Calculated properties

r2SCAN ΔSCF on r2SCAN+rVV10 geometries predicts that a surface Hf atom (bonded to 6 O; 1.7 Å below the adsorbate-free surface's top heavy atom) beside the adsorbed product of the step O-H* + O-Hf(NEtMe)3* → (O)2Hf(NEtMe)2* + HNEtMe (earlier: Hf(NEtMe)4 binds at O-H and loses NEtMe as HNEtMe) on a-HfO2 with OH coverage of 6.7 nm⁻² (adsorbate coverage of 0.84 per nm²) (remark: its lab check passed, but had no case like this; one small patch, and a learned potential made the glass; its calibration, in a metal, may not carry over; the product may have lower forms; less sure for a transition metal in a compound) has a binding energy E_b of the hafnium 4f7/2 level with respect to the vacuum level of the surface without adsorbates (calibrated to one measured line) of 20.49 eV.

r2SCAN+rVV10 predicts that the band of the O-Zn stretch of Zn bonded to two O (mixed with the In-O stretch of O bonded to Ga, In and Zn; one mode per cell) at the reacting site after the step O-H* + O-ZnEt* → (O)2Zn* + C2H6 (earlier: ZnEt2 binds at O-H and loses Et as C2H6) on a-InGaZnO4 surface at a coverage of 6.9 OH/nm² (in-plane cell area of 1.2 nm²) (remark: such values missed their lab check in r2SCAN+rVV10; one small patch, and a learned potential made the glass; the product may have lower forms) has a ν̃_harm of 729 cm-1 and a harmonic band position after H → D exchange of 729 cm-1.

binary-encounter-Bethe (BEB) theory on G0W0 levels//ωB97X-D3(BJ) gives gaseous PtHMe(cod) (name: (1,5-cyclooctadiene)hydrido(methyl)platinum) (remark: not checked against measurements) an electron-impact ionization rate constant (Maxwellian EEDF, T_e = 2 eV) of 1.4e-15 m³/s, an electron-impact ionization rate constant (Maxwellian EEDF, T_e = 3 eV) of 9.5e-15 m³/s, an electron-impact ionization rate constant (Maxwellian EEDF, T_e = 5 eV) of 5.4e-14 m³/s and an electron-impact ionization rate constant (Maxwellian EEDF, T_e = 10 eV) of 2.5e-13 m³/s.

r2SCAN+rVV10 predicts that Ru on Pb's site in galena (PbS) (space group Fm-3m) (remark: the spin is unsure) has an on-site magnetic moment of Ru in the +1 charge state, integrated over the PAW sphere of 0.72 μ_B.

DFT (r2SCAN) predicts that an O atom (bonded to 3 In; 3.76 Å from the defect) at interstitial H (charge +1; as a hydroxyl; nearest metals In at 2.6 Å, In at 2.8 Å, In at 2.9 Å, In at 2.9 Å and In at 3.1 Å) in amorphous In-Zn-O with In:Zn = 5:1 (remark: not checked against measurements; a learned potential made the glass; without the cell's charged background, about 0.2 eV higher per unit of positive charge; with the core hole its sign may differ) has an initial-state O 1s core-level shift (CLS) from the mean O binding energy in the defect-free film of -0.59 eV and an initial-state ΔBE(O 1s) vs. the same atom without the defect of -0.15 eV.

r2SCAN on HSE06 geometries predicts that Ga-site Mn paired with H in an interstitial position in gallium(III) nitride (charge +1, spin 2, about Cs symmetry, nucleus: Ga with 4 N at 1.94 to 2.02 Å, 4.45 Å from the atom with the most spin) (remark: the isotropic part lacks core polarization; in a test radical the isotropic part was over 25% off the all-electron value) has a Fermi contact term for ⁶⁹Ga of 24.3 MHz and a b(⁶⁹Ga) (axial hf term, A∥ = a + 2b) of 2.21 MHz.

r2SCAN+rVV10 gives Bi_3 on single-layer WS2 (most stable of the structures adsorbed flat) a minimum Bi-Bi interatomic distance in the cluster of 2.86 Å, a nearest-neighbor distance to a surface S atom of 3.43 Å, a q_B(cluster) of 0.21 e, a total Hirshfeld spin moment of the cluster of 0.8 μ_B and a cluster–support adhesion energy, E_adh (gas-phase cluster fixed in the adsorbed geometry as reference, positive for binding) of 0.68 eV.

G0W0@r2SCAN + r2SCAN+rVV10 relaxation energies predicts that interstitial B in Al4Sb3As (space group P-43m) (an ordered alloy) (remark: a lower state may be missing; spin-orbit coupling matters here, and is left out; a charge may not be stable; not converged with the cell's size; not checked against measurements) has a trap level E_t − E_v (0/+) of 1.12 eV and a trap level E_t − E_v (-/0) of 1.14 eV.

DFT (r2SCAN) gives hexagonal titanium diboride (space group P6/mmm, No. 191) (AlB2-type, uniaxial tension along [0001], other stress components relaxed) (remark: past the first instability in r2SCAN) a bond distance r_Ti–B (bond with the largest elongation, ε_tensile = 27.5%) of 2.675 Å, a bond distance r_Ti–B (bond with the largest elongation, ε_tensile = 30%) of 2.705 Å, a bond distance r_Ti–B (bond with the largest elongation, ε_tensile = 32.5%) of 2.735 Å, a bond distance r_Ti–B (bond with the largest elongation, ε_tensile = 35%) of 2.766 Å, a bond distance r_Ti–B (bond with the largest elongation, ε_tensile = 37.5%) of 2.796 Å and a bond distance r_Ti–B (bond with the largest elongation, ε_tensile = 40%) of 2.826 Å.

DFT (r2SCAN) gives an In atom (bonded to 5 O; 2.00 Å from the defect) at an O vacancy (charge +2; the missing O was bonded to 3 In; nearest metals In at 2.0 Å, In at 2.0 Å, In at 2.2 Å, In at 3.4 Å and In at 3.4 Å) in amorphous In-Zn-O with In:Zn = 2:1 (remark: not checked against measurements; a learned potential made the glass; without the cell's charged background, about 0.2 eV higher per unit of positive charge; with the core hole its sign may differ) an initial-state In 1s core-level shift (CLS) from the mean In binding energy in the defect-free film of 0.33 eV and an initial-state ΔBE(In 1s) vs. the same atom without the defect of 0.21 eV.

DFT (r2SCAN) predicts that an extra C atom in amorphous Al60Ti40 (in one cell, at the most stable site, with nearby atoms Ti 2.03, Ti 2.04, Al 2.07, Ti 2.12, Ti 2.18, Ti 2.18 Å away) (remark: a learned potential made the glass) has a Bader charge Q_B of carbon of -2.34 e, an approximate partial atomic volume of carbon of 5.1 Å^3, a difference in total cell moment, with added C minus host alone of 1.13 μ_B and a displacement of the most displaced host atom (Ti) of 0.32 Å.

DFT (r2SCAN) gives an In atom (bonded to 5 O; 3.70 Å from the defect) at an O vacancy holding one H (charge +1; as H on metal; the missing O was bonded to 1 In and 2 Ga; nearest metals Ga at 1.9 Å, In at 2.2 Å, Ga at 2.4 Å, Ga at 2.9 Å and Ga at 3.5 Å) in amorphous In-Ga-O with In:Ga = 1:1 (remark: such values missed their lab check, which had only other elements; a learned potential made the glass; the sign means little, as η is near 1) a ¹¹⁵In NQCC (C_Q) of -190 MHz and an EFG tensor asymmetry of 0.98.

r2SCAN+rVV10//rev-vdW-DF2 predicts that dissociation of adsorbed H2 into 2 adsorbed H atoms on Ru(0001) at a Cl precoverage of 6.9 nm⁻² (in-plane cell area 1.02 nm²) (remark: the same calculation in rev-vdW-DF2 missed its lab check on clean surfaces' barriers; the top lies below the separated reactants or products) has an activation energy (E_a) relative to the adsorbed reactant state of -0.07 eV and a reverse activation energy relative to the separately adsorbed products of 0.68 eV.

HSE06 (relaxed in HSE06) + transition-state theory with r2SCAN prefactors predicts that interstitial H in amorphous In-Ga-Mg oxide (In:Ga:Mg = 1:1:1) (154-atom sample no. 3) (remark: a learned potential made the glass; the activation energy is too high, to judge by measurements on In-Ga-Zn oxides) has a log10 of the defect diffusion coefficient in cm²/s for charge state +1 at 100 °C of -21.1, a log10 of the defect diffusion coefficient in cm²/s for charge state +1 at 200 °C of -16.8, a log10 of the defect diffusion coefficient in cm²/s for charge state +1 at 300 °C of -14.1 and a log10 of the defect diffusion coefficient in cm²/s for charge state +1 at 400 °C of -12.1.

PBEsol on HSE06+D3(BJ) geometries predicts that Cl on S's site with added H (charge 0; spin moment 2 μB; 0.5 Å into the monolayer MoS2 from the interface; nearest its centre are Cl at 1.3 Å, H at 1.3 Å and O at 1.9 Å) in a stack of amorphous HfO2 on single-layer MoS2 (remark: atoms' shifts narrowly missed their lab check; one small model of the interface) has a defect-induced Mo 3d core-level binding-energy shift without final-state effects, for an individual atom 3.3 Å from the defect centre of -0.59 eV, a defect-induced S 2p core-level binding-energy shift without final-state effects, for an individual atom 3.3 Å from the defect centre of -0.13 eV, a defect-induced S 2p core-level binding-energy shift without final-state effects, for an individual atom 3.8 Å from the defect centre of -0.28 eV, a defect-induced Hf 4f core-level binding-energy shift without final-state effects, for an individual atom 4.0 Å from the defect centre of 0.39 eV, a defect-induced Mo 3d core-level binding-energy shift without final-state effects, for an individual atom 4.0 Å from the defect centre of -0.58 eV and a defect-induced O 1s core-level binding-energy shift without final-state effects, for an individual atom 4.1 Å from the defect centre of 0.15 eV.

DFT (r2SCAN) gives InP (space group F-43m) doped with 3.1×10²⁰ cm⁻³ Ca occupying 1.56% of the In sublattice (periodically arranged neutral impurities, cell dimensions from r2SCAN+rVV10 for the undoped crystal, no spin-orbit interaction) (remark: not checked against measurements) a host-core-aligned shift of the valence band maximum (VBM) with doping of 0.020 eV, a VBM spectral weight of 96 %, a percentage contribution of calcium to the valence band maximum (VBM) of 1.2 %, a doping-induced conduction band edge shift (aligned at the host cores) of 0.042 eV, a retained spectral weight at the conduction band minimum (CBM) of 97 % and a projection of the CBM state onto Ca of 0.0 %.

r2SCAN+rVV10 gives Se-substituted polar orthorhombic Hf0.5Zr0.5O2 (Pca2_1) with Se on 1.56% of the anion sites (zero external stress, random alloy modelled by one Hf16Zr16O63Se SQS) a mean net Bader charge of Hf of 2.72 e, a mean net Bader charge of Zr of 2.68 e, a mean net Bader charge of O of -1.35 e and a mean net Bader charge of Se of -1.03 e.

HSE06 on r2SCAN geometries predicts that an In atom (bonded to 6 O and 1 H; to 6 O without the defect; 1.97 Å from the defect) at interstitial H (charge -1; as H on metal; nearest metals Zn at 1.7 Å, In at 2.0 Å, Zn at 2.8 Å, In at 3.3 Å and Zn at 3.4 Å) in In-Ga-Zn oxide (amorphous, 1:1:4 metal atomic ratio) (remark: such values missed their lab check, which had only other elements; a learned potential made the glass; usually not the lowest form at this charge) has a ¹¹⁵In NQCC (C_Q) of 166 MHz.

DFT (r2SCAN) predicts that a Ga atom (bonded to 4 O; to 5 O without the defect; 2.26 Å from the defect) at an O vacancy (charge +2; the missing O was bonded to 3 In and 1 Ga; nearest metals Ga at 2.3 Å, In at 2.3 Å, In at 2.4 Å, In at 2.7 Å and Ga at 2.9 Å) in amorphous In-Ga-O with In:Ga = 1:2 (remark: such values missed their lab check; a learned potential made the glass) has a nuclear quadrupole coupling constant C_Q of ⁷¹Ga of -19.3 MHz and an EFG tensor asymmetry of 0.25.

hybrid DFT (HSE06) gives La on Hf's site in HfSiO4 (space group I41/amd) (charge +1, spin 1, about C1 symmetry, nucleus: La with 8 O at 2.31 to 2.46 Å, part of the defect, 4.84 Å from the atom with the most spin) (remark: the defect's images may have set the spin's place; the isotropic part lacks core polarization) a smallest-magnitude principal value of the ¹³⁹La hyperfine tensor of 3.70 MHz, an intermediate-magnitude principal value of the ¹³⁹La hyperfine tensor of 14.7 MHz and an eigenvalue of the ¹³⁹La hyperfine interaction tensor with the largest absolute value of 17.0 MHz.

r2SCAN+rVV10 gives calcium and niobium co-doped ZrO2, monoclinic P21/c polymorph, 6.25% and 12.5% of cation sites respectively (zero external stress, random alloy modelled by one Zr26Nb4Ca2O64 SQS) (remark: not checked against measurements) a shortest axis of the pseudocubic unit cell of 5.122 Å, a median of the three pseudocubic lattice parameters of 5.227 Å and a longest edge of the pseudocubic cell of 5.275 Å.

r2SCAN+rVV10//rev-vdW-DF2 gives CH2C(O)CHCCH* → CH2C(O)CHCC* + H* on the Al-terminated NiAl(100) surface (remark: not checked against measurements) a ΔE of reaction with adsorbates at infinite separation of 0.33 eV.

LC-ωPBE-D3(BJ)/SMD//B3LYP-D4 predicts that the cleavage of the Hf–O bond by HF in water for the Hf(OH)3-OHf(OH)3 cluster model of HfO2 (1 M etchant, 6 more waters treated explicitly, bond from the metal to the incoming group forms first) (remark: this method missed its lab check; the change with temperature is unreliable; the metal has fewer neighbors than in many solids, so may react far more easily than its film; the metal may hold too few waters; ωB97M-V's barriers on metals are below measured ones; forms with a further bridge, which can be much lower, were left out) has a log10 of the per-bond transition state theory rate in s⁻¹ at 80 °C in 1 M etchant of 4.7.

HSE06 on r2SCAN geometries predicts that an O atom (bonded to 1 Ga and 3 Zn; 3.51 Å from the defect) at an O vacancy (charge +2; the missing O was bonded to 1 Ga and 3 Zn; nearest metals Zn at 2.3 Å, Zn at 2.8 Å, Zn at 3.3 Å, Zn at 3.3 Å and Zn at 3.6 Å) in amorphous Ga-Zn-O with Ga:Zn = 1:2 (remark: such values missed their lab check; a learned potential made the glass; includes a lasting rearrangement of the glass) has a C_Q(¹⁷O) of 2.98 MHz.

HSE06 ΔSCF on r2SCAN+rVV10 geometries gives a C atom (bonded to H, 2 C and Pt; one of 3 alike) of intact adsorbed Pt(MeCp)Me3 on hydroxyl-covered monoclinic ZrO2(-111) with a bridging OH density of 4.5 × 10¹⁴ cm⁻² (adsorbate coverage of 0.75 per nm²) (remark: not checked against measurements) a core-level C 1s binding-energy shift (relative to C bonded to H, 2 C and Pt in gaseous Pt(MeCp)Me3, a mean over 3 such atoms) of -0.66 eV.

ωB97M-V/SMD//B3LYP-D4 gives the aqueous cleavage of the Si-N bond of Si(NH2)F2-N(SiH3)2 (a cluster model of silicon nitride) by HF2⁻ with NH4⁺ (3 further explicit waters, etchant at 1 mol/L, its parts already together, associative path) (remark: this method missed its lab check) a relative electronic energy of intermediate 3 (adduct, separated reactants as zero) of -157.6 kJ/mol, an electronic energy of the fourth transition state (hydrogen transfer) relative to the isolated reactants of -111.2 kJ/mol, an E_rel of intermediate 4 (adduct, electronic energy, zero at isolated reactants) of -125.8 kJ/mol, an electronic energy of TS5 (Si–N bond cleavage) relative to the separated reactants of -96.2 kJ/mol and an electronic energy of the product complex relative to the isolated reactants of -182.0 kJ/mol.

RPBE on rescaled r2SCAN geometries gives a freestanding 1.9 nm thick membrane with (10-10) surface orientation, made of trigonal intermetallic Pd2Al3 (space group P-3m1, No. 164) (conduction along [0001] at 300 K, 16 layers of atoms, each face ending in aluminum) (remark: not checked against measurements) a width-normalised ballistic conductance for a chemical potential shift of -0.2 eV of 9.18 G₀/nm, a width-normalised ballistic conductance for a chemical potential shift of -0.1 eV of 8.65 G₀/nm, a width-normalised ballistic conductance for a chemical potential shift of +0.1 eV of 8.59 G₀/nm and a width-normalised ballistic conductance for a chemical potential shift of +0.2 eV of 9.08 G₀/nm.

r2SCAN on HSE06 geometries predicts that B-site Be paired with B-site Mg in c-boron nitride (charge -1, spin 1/2, about Cs symmetry, nucleus: B with 4 N at 1.49 to 1.58 Å, 1.49 Å from the atom with the most spin, mean of 2 alike) (remark: in a test radical the isotropic part was over 25% off the all-electron value) has an isotropic hyperfine parameter a for ¹¹B of -21.0 MHz and a ¹¹B anisotropic hyperfine constant b (A∥ = a + 2b) of 1.92 MHz.

DFT (r2SCAN) predicts that monoclinic (P21/c) Hf0.5Zr0.5O2 with N on 3.12% of the anion sites and compensating vacancies on 1.56% of the O sites (clamped to the polar phase's (001) plane at -2% biaxial strain, in its own lowest orientation, one quasi-random Hf16Zr16O61N2 cell) (remark: not checked against measurements) has a shortest axis of the pseudocubic unit cell of 4.952 Å, a median of the three pseudocubic lattice parameters of 5.157 Å and a longest edge of the pseudocubic cell of 5.392 Å.

DFT (PBEsol) gives N in an interstitial position paired with the Al vacancy in monoclinic intermetallic AuAl (space group P2_1/m, No. 11) (vacancy on the 2e Al site whose nearest neighbor is Au at 2.59 Å, in a hole beside the vacant site, cell with β = 92°) (remark: not checked against measurements; a lower pair with a displaced host atom isn't counted; only metastable, as the same atoms are lower as a pair) a relative formation energy of N (most stable site = 0) under extreme Au-rich conditions, at which a native defect forms at no energy cost of 1.12 eV, a relative formation energy of N (most stable site = 0) under extreme Al-rich conditions, at which a native defect forms at no energy cost of 3.03 eV and an E_f − E_f,min for N sites at mid-range chemical potentials of 2.08 eV.

G0W0@ωB97X-D3(BJ)//ωB97X-D3(BJ) gives gaseous ZnCl(O2CH) (name: chloro(formato)zinc) (remark: not checked against measurements) a BE of occupied level 2 (levels counted from the highest, degeneracies grouped) of 11.7 eV, a BE of occupied level 3 (levels counted from the highest, degeneracies grouped) of 12.2 eV, a BE of occupied level 4 (levels counted from the highest, degeneracies grouped) of 12.3 eV, a BE of occupied level 5 (levels counted from the highest, degeneracies grouped) of 12.6 eV, a BE of occupied level 6 (levels counted from the highest, degeneracies grouped) of 13.8 eV and a BE of occupied level 7 (levels counted from the highest, degeneracies grouped) of 16.0 eV.

rev-vdW-DF2 predicts that the band of the bend of CH bonded to two C and Hf (mixed with the rock of CH3 bonded to N; the 3rd highest in wavenumber of 6 such; 2 modes per cell) at the reacting site after the step Si-H* + HfCp(NMe2)3 → Si-Hf(C5H5)(NMe2)2* + HNMe2 on Si(100)-(2×1)-H phase with all dimers doubly occupied as H–Si–Si–H (in-plane cell area of 1.2 nm²) (remark: not checked against measurements; the product may have lower forms) has a surface-normal component of the infrared intensity per cell of 0.7 km/mol.